DFT results

At the TPSS level, an O_N center in BN (boron nitride) (space group Cmc2₁) (1-in-16 doping, with +1.6% equibiaxial strain parallel to (11-20)) shows a total spin moment per cell of 1 μ_B and a highest spin magnetic moment among all atomic sites of 0.398 μ_B. At the PBE+D3(BJ) level, a N_O center in montroydite (mercury oxide) (space group Pnma) (1 in every 16 substituted) shows a total spin moment per cell of 0.998 μ_B and a highest spin magnetic moment among all atomic sites of 0.516 μ_B. According to DFT (LDA), a Nᵢ⁰ center in Zr₃Si₃N₈ (space group R3) (28-atom supercell) (remark: doubtful) has a total spin moment per cell of 0.001 μ_B and a highest spin magnetic moment among all atomic sites of 0.000 μ_B. At the SCAN level, a N_O center (3-fold site) in polar orthorhombic hafnium dioxide (space group Pca2₁) (dopant: N, 12.5%) shows a total spin moment per cell of 1 μ_B and a highest spin magnetic moment among all atomic sites of 0.564 μ_B. According to DFT-PBEsol, a F_O center in α-quartz silicon dioxide (1 in every 18 substituted) has a total spin moment per cell of 1 μ_B and a highest spin magnetic moment among all atomic sites of 0.094 μ_B. According to DFT-r2SCAN, a Mn_Mg center (next to 2 Se and 2 Te) in Mg₃SeTe₂ (space group I-4m2) (dopant: Mn, 16.7%) has a total spin moment per cell of 5 μ_B and a highest spin magnetic moment among all atomic sites of 4.411 μ_B. According to RPBE, Pb substituting for Sc (site 2 of 2) in YSc2InN4 (space group I-4m2) (1 in 8) (remark: doubtful: the moment doesn't fit the electron count, so bands are partly filled on this k-mesh) has a total spin moment per cell of 0.621 μ_B and a highest spin magnetic moment among all atomic sites of 0.112 μ_B. At the DFT-PBEsol level, a V_Ge⁰ center (site 3 of 5) in SiGe₅N₈ (space group Pm) (28-atom supercell) shows a total spin moment per cell of 4.001 μ_B. According to DFT (LDA), a V_N⁰ center (site 1 of 2) in beta-germanium(IV) nitride (28-atom supercell) (remark: doubtful) has a total spin moment per cell of 0.372 μ_B and a highest spin magnetic moment among all atomic sites of 0.113 μ_B. At the DFT-PBEsol level, an Al_Si center (site 2 of 2) in GeSi₃O₈ (space group C2) (1 in every 6 substituted) shows a total spin moment per cell of 1 μ_B and a highest spin magnetic moment among all atomic sites of 0.100 μ_B. According to AM05, a V_Co⁰ center (6-fold site) in Co₃O₄ (tricobalt tetraoxide) (space group Fd-3m) (28-atom supercell) (remark: doubtful) has a total spin moment per cell of 0.004 μ_B and a highest spin magnetic moment among all atomic sites of 2.167 μ_B. According to DFT (LDA), a N_O center (site 3 of 5) in Sc₂GeSiO₇ (space group Cm) (dopant: N, 4.76%) has a total spin moment per cell of 1 μ_B and a highest spin magnetic moment among all atomic sites of 0.676 μ_B. At the DFT (LDA) level, a neutral Nb vacancy (next to 4 C and 2 O) in Nb2OC (space group Imm2) (36-atom cell) (remark: doubtful) shows a total spin moment per cell of 0.349 μ_B and a highest spin magnetic moment among all atomic sites of 0.029 μ_B. At the DFT-PBEsol level, a Sr_Na center in NaH (sodium hydride) (space group I4/mmm) (1-in-16 doping, with +1% equibiaxial strain parallel to (001)) (remark: doubtful) shows a total spin moment per cell of 1.001 μ_B. At the AM05 level, a Va_Na⁰ center in Na₃H₆VO₇ (space group R3) (34-atom supercell) shows a total spin moment per cell of 1 μ_B and a highest spin magnetic moment among all atomic sites of 0.255 μ_B. According to DFT (LDA), an Al_Zn center (site 1 of 3) in Zn₃Cd₃S₅Te (space group P3m1) (1 in every 9 substituted) (remark: doubtful) has a total spin moment per cell of 0.465 μ_B and a highest spin magnetic moment among all atomic sites of 0.063 μ_B. According to DFT-PBEsol, a Pt_Ag center in chalcopyrite AIS (space group I-42d) (1 in every 8 substituted) has a total spin moment per cell of 1.074 μ_B and a highest spin magnetic moment among all atomic sites of 0.457 μ_B. According to optB88-vdW, S substituting for Br in K4Br3Cl (space group Im-3m) (1 in 12) has a total spin moment per cell of 0.996 μ_B and a highest spin magnetic moment among all atomic sites of 0.450 μ_B. According to DFT-PBEsol, a V_Cd⁰ center in defect chalcopyrite cadmium gallium telluride (space group I-4) (35-atom supercell) (remark: doubtful) has a total spin moment per cell of 0.239 μ_B and a highest spin magnetic moment among all atomic sites of 0.020 μ_B. At the DFT (LDA) level, a N_C center in a sheet of C (carbon) (12.5% N-doped, at an in-plane biaxial strain of +1.5%) (remark: doubtful) shows a total spin moment per cell of 0.000 μ_B and a highest spin magnetic moment among all atomic sites of 0.000 μ_B. According to DFT-PBE, a V_Sc⁰ center (site 1 of 2) in InSc₂Y₃N₆ (space group Pm) (24-atom supercell) (remark: doubtful: the moment doesn't fit the electron count, so bands are partly filled on this k-mesh) has a total spin moment per cell of 2.142 μ_B and a highest spin magnetic moment among all atomic sites of 0.389 μ_B. According to PBE+D3(BJ), a Sb_Te⁰ center (site 3 of 9) in a sheet of Bi₂Sb₄Te₉ (30-atom supercell) (remark: doubtful: the moment doesn't fit the electron count, so bands are partly filled on this k-mesh) has a total spin moment per cell of 0.605 μ_B and a highest spin magnetic moment among all atomic sites of 0.116 μ_B. According to PBEsol+D3, a neutral As vacancy (next to 1 Al and 3 Ga) in GaAlAs2 (space group P3m1) (under +2.4% of biaxial strain in the (0001) plane, 32-atom cell) (remark: doubtful) has a total spin moment per cell of 0.326 μ_B and a highest spin magnetic moment among all atomic sites of 0.072 μ_B. According to DFT-PBEsol, a V_Sc⁰ center (site 2 of 2) in InScN₂ (space group P2/m) (24-atom supercell) (remark: doubtful: the moment doesn't fit the electron count, so bands are partly filled on this k-mesh) has a total spin moment per cell of 2.099 μ_B and a highest spin magnetic moment among all atomic sites of 0.170 μ_B. According to BLYP, a V_Zn⁰ center in ZnCdMg₂O₄ (space group Pmm2) (32-atom supercell) (remark: doubtful: the moment doesn't fit the electron count, so bands are partly filled on this k-mesh) has a total spin moment per cell of 0.940 μ_B and a highest spin magnetic moment among all atomic sites of 0.133 μ_B. At the PBE+D3(BJ) level, an As_S center in SbSBr (antimony sulfobromide) (space group Pnma) (1 in every 8 substituted) (remark: doubtful: the moment doesn't fit the electron count, so bands are partly filled on this k-mesh) shows a total spin moment per cell of 0.877 μ_B and a highest spin magnetic moment among all atomic sites of 0.142 μ_B. According to DFT-r2SCAN, an Al_Ge center in cubic pyrochlore yttrium pyrogermanate (1 in every 8 substituted) (remark: doubtful) has a total spin moment per cell of 0.000 μ_B and a highest spin magnetic moment among all atomic sites of 0.000 μ_B. At the DFT (LDA) level, a neutral Si vacancy in SnSi4C5 (space group I-4) (30-atom cell) shows a total spin moment per cell of 2 μ_B and a highest spin magnetic moment among all atomic sites of 0.518 μ_B. According to DFT (LDA), P substituting for Si (site 3 of 11) in GeSi11 (space group P3m1) (1 in 44) (remark: doubtful) has a total spin moment per cell of 0.239 μ_B and a highest spin magnetic moment among all atomic sites of 0.029 μ_B. At the DFT-PBEsol level, a Ga_Zn center (next to 4 S) in Zn₅S₃Se₂ (space group I-4m2) (1 in every 25 substituted) (remark: doubtful: the moment doesn't fit the electron count, so bands are partly filled on this k-mesh) shows a total spin moment per cell of 0.750 μ_B and a highest spin magnetic moment among all atomic sites of 0.148 μ_B. According to DFT-r2SCAN, a Bi_Cd center in Cd₂Mg₂SeTe₃ (space group C2) (1 in every 8 substituted) has a total spin moment per cell of 1 μ_B and a highest spin magnetic moment among all atomic sites of 0.301 μ_B. According to RPBE, a V_Zr⁰ center in ZrTiO₄ (zirconium titanate) (space group I-4m2) (+1.6% biaxial strain in the (001) plane, 30-atom supercell) has a total spin moment per cell of 4 μ_B and a highest spin magnetic moment among all atomic sites of 1.266 μ_B.